Simulation summary

PBEsol predicts that a Mn atom occupying a Cu lattice site in CuSr2 (space group I4/mcm) (1/8 substitution) has an average DOS within approximately ±0.4 eV of the Fermi level of 0.903 states/eV per atom, a degree of spin polarisation around EF of -9.55 %, a cell spin magnetic moment of 3.943 μB and a max. atomic spin moment ms of 3.883 μB.
r2SCAN predicts that a Zr atom occupying a La lattice site in WFeLaNaO6 (space group P21) (1/4 substitution) has an average DOS within approximately ±0.4 eV of the Fermi level of 0.165 states/eV per atom, a degree of spin polarisation around EF of -96.17 %, a cell spin magnetic moment of 15 μB and a max. atomic spin moment ms of 3.531 μB.
r2SCAN predicts that Au substituting for Co in CoSn2 (space group I4/mcm) (1 in 8) has an average DOS within approximately ±0.4 eV of the Fermi level of 0.476 states/eV per atom.
PBEsol gives Nb4W3 (space group P1) (remark: doubtful: it relaxed to a cell whose proportions differ from the given one's by over 8%) an average DOS within approximately ±0.4 eV of the Fermi level of 0.790 states/eV per atom.
HISS predicts that RhCo8S8 (space group I4/mmm) (remark: doubtful: the cell isn't fully relaxed) has an average DOS within approximately ±0.4 eV of the Fermi level of 0.278 states/eV per atom.
PBEsol gives a neutral Au monovacancy in Au2MgCaBa (space group I-4m2) (periodic cell with 25 atoms) an average DOS within approximately ±0.4 eV of the Fermi level of 0.644 states/eV per atom.
SG4 gives Ni6HfSi4 (space group P-6m2) (remark: doubtful: the average over energy may be far from the value at the Fermi level itself, and can even change the other way) an average DOS within approximately ±0.4 eV of the Fermi level of 0.479 states/eV per atom.
MS-PBEl predicts that a Zn atom occupying a Nb lattice site in WC-type NbN (25% Zn-doped) has an average DOS within approximately ±0.4 eV of the Fermi level of 0.432 states/eV per atom.
OFR2 predicts that an Al atom occupying a Co lattice site in Pd3CoSi4 (space group Pm) (1/4 substitution) has an average DOS within approximately ±0.4 eV of the Fermi level of 0.302 states/eV per atom.
PBEsol predicts that Al12RhIr3 (space group Imm2) has an average DOS within approximately ±0.4 eV of the Fermi level of 0.228 states/eV per atom and an energy of mixing ΔE_mix (reference states: IrAl3 and RhAl3, both in space group P63/mmc) of 1.904 meV atom⁻¹.
HSE06 predicts that WBe12 (space group I4/mmm) has an average DOS within approximately ±0.4 eV of the Fermi level of 0.114 states/eV per atom.
optB86b-vdW gives a neutral Ag monovacancy in AgCo4Ta (space group F-43m) (periodic cell with 24 atoms) an average DOS within approximately ±0.4 eV of the Fermi level of 1.363 states/eV per atom, a degree of spin polarisation around EF of -47.33 %, a cell spin magnetic moment of 13.72 μB and a max. atomic spin moment ms of 1.013 μB.
HISS predicts that a neutral vanadium monovacancy (14-fold site) in CrW3V4 (space group P4/mmm) (periodic cell with 32 atoms) has an average DOS within approximately ±0.4 eV of the Fermi level of 0.687 states/eV per atom.
r2SCAN gives a Ni atom occupying a Cu lattice site in CuAg3 (space group P-6m2) (1/9 substitution) an average DOS within approximately ±0.4 eV of the Fermi level of 0.302 states/eV per atom.
optPBE-vdW predicts that a neutral Fe vacancy (next to 6 Co and 6 Ni) in Fe2Co2PtNi3 (space group Pmm2) (32-atom cell) has an average DOS within approximately ±0.4 eV of the Fermi level of 0.982 states/eV per atom, a degree of spin polarisation around EF of -52.41 %, a cell spin magnetic moment of 42.01 μB and a max. atomic spin moment ms of 2.878 μB.
HSE06 gives a Hf atom occupying a Ti lattice site (site 5 of 5) in VTi7Si8 (space group Pmmm) (7.14% Hf-doped) an average DOS within approximately ±0.4 eV of the Fermi level of 0.440 states/eV per atom.
TASK predicts that an As atom occupying a S lattice site (next to 3 Cu and 1 Ge) in Cu2GeS3 (space group Imm2) (1/15 substitution) has an average DOS within approximately ±0.4 eV of the Fermi level of 0.182 states/eV per atom.
r2SCAN gives Nb6AgHg3 (space group Amm2) an average DOS within approximately ±0.4 eV of the Fermi level of 0.568 states/eV per atom, a G_VRH of 47.10 GPa, an isotropic Young's modulus in the Voigt–Reuss–Hill (VRH) scheme of 126.3 GPa, an energy of mixing ΔE_mix (reference states: Nb3Ag2 and Nb3Hg2, both in space group I4/mmm) of -13.74 meV atom⁻¹, a Hill-averaged Poisson ratio of 0.341 and a longitudinal acoustic velocity (polycrystalline average) of 4.177 km s⁻¹.
PBEsol gives Sb substituting for Sn in Mg2ScSn (space group P4/mmm) (1 in 8) an average DOS within approximately ±0.4 eV of the Fermi level of 0.423 states/eV per atom.
OFR2 gives Sn2S3 (space group C2/m) an average DOS within approximately ±0.4 eV of the Fermi level of 0.327 states/eV per atom.
HSEsol predicts that ScHf2ZrN4 (space group P2/m) has an average DOS within approximately ±0.4 eV of the Fermi level of 0.243 states/eV per atom.
r2SCAN-L predicts that a neutral Ba monovacancy (site 1 of 2) in Ru2ZrBa3O9 (space group P63/mmc) (periodic cell with 30 atoms) has an average DOS within approximately ±0.4 eV of the Fermi level of 0.491 states/eV per atom.
r2SCAN gives Zn4Ir4YLa3Ca4 (space group C2) an average DOS within approximately ±0.4 eV of the Fermi level of 0.611 states/eV per atom and an energy of mixing ΔE_mix (reference states: CaLaIrZn and CaYIrZn, both in space group Amm2) of 0.900 meV atom⁻¹.
HSE06 gives neutral antisite Ni on the Ti sublattice in NiTi2 (space group I4/mcm) (periodic cell with 24 atoms) an average DOS within approximately ±0.4 eV of the Fermi level of 0.840 states/eV per atom.
HSE06 predicts that a Ca atom occupying a K lattice site (14-fold site) in K3Sb2 (space group C2/c) (1/18 substitution) (remark: doubtful: the average over energy may be far from the value at the Fermi level itself, and can even change the other way) has an average DOS within approximately ±0.4 eV of the Fermi level of 0.524 states/eV per atom.
LDA predicts that Si substituting for Sb in AgCuSb (space group P4/nmm) (1 in 8) has an average DOS within approximately ±0.4 eV of the Fermi level of 0.320 states/eV per atom.
HSE06 predicts that anticotunnite Mg2Si has an average DOS within approximately ±0.4 eV of the Fermi level of 0.139 states/eV per atom.
HSE06 predicts that PdRh2Si2 (space group P4/mbm) has an average DOS within approximately ±0.4 eV of the Fermi level of 0.288 states/eV per atom.
PBEsol gives TaRh6Pt5 (space group Cmmm) an average DOS within approximately ±0.4 eV of the Fermi level of 1.127 states/eV per atom.
MS0 gives neutral antisite Co on the Al sublattice (next to 6 Al, 4 Ni and 4 Ru) in Al6Ni2CoRu3 (space group Amm2) (periodic cell with 24 atoms) an average DOS within approximately ±0.4 eV of the Fermi level of 0.431 states/eV per atom, a degree of spin polarisation around EF of -1.66 %, a cell spin magnetic moment of 3.041 μB and a max. atomic spin moment ms of 1.971 μB.
HSE06 gives an In atom occupying a Ge lattice site in Sc4GeN3 (space group P63/mmc) (1/6 substitution) an average DOS within approximately ±0.4 eV of the Fermi level of 0.155 states/eV per atom.
r2SCAN gives La2Cu3Si (space group P63/mmc) an average DOS within approximately ±0.4 eV of the Fermi level of 0.400 states/eV per atom.